DFT-PBEsol gives diffusion of interstitial Ag in monoclinic hafnia in P21/c (path: the lowest for long-range travel within one plane, charge +2) (remark: a rival form or path lies close; the supercell may bias an open shell's anisotropy; not checked against measurements) a lowest principal value of the saddle's elastic dipole less the ground state's orientation average (positive if it expands the crystal) of -2.2 eV, a middle principal value of the saddle's elastic dipole less the ground state's orientation average (positive if it expands the crystal) of 13.0 eV and a highest principal value of the saddle's elastic dipole less the ground state's orientation average (positive if it expands the crystal) of 19.2 eV.
LAK on r²SCAN geometries predicts that an O atom (bonded to 2 In and 2 Zn; 3.11 Å from the defect) at an O vacancy holding one H (charge +1; as H on metal; the missing O was bonded to 3 In and 1 Zn; nearest metals In at 2.1 Å, In at 2.3 Å, In at 2.4 Å, Zn at 2.4 Å and Zn at 3.0 Å) in non-crystalline InGaZnO4 (remark: such values missed their lab check; a learned potential made the glass) has a quadrupole coupling C_Q of ¹⁷O of 3.72 MHz.